- Ba3AgS2 (space group Cmcm): r2SCAN+rVV10 bulk modulus B 37 GPa
- ZnAl (space group P6$_{3}$/mmc, No. 194): DFT (r2SCAN) bulk modulus B 90 GPa
- Li2Sc2Hf5N8 (space group P-3m1): DFT (r2SCAN) bulk modulus B 210 GPa
- ThSb$_{3}$N (space group P2$_{1}$/m, No. 11): r2SCAN+rVV10 bulk modulus B 53 GPa
- Sr3MgGeTe2 (space group P4/nmm): r2SCAN+rVV10 bulk modulus B 38 GPa
- RuNbO$_{4}$ (space group I4$_{1}$md, No. 109): DFT (r2SCAN) bulk modulus B 249 GPa
- NiMnF4 (space group P21/c): r2SCAN+U bulk modulus B 121 GPa
- TiAsS$_{2}$ (space group P$\bar{3}$m1, No. 164): DFT (r2SCAN) bulk modulus B 28 GPa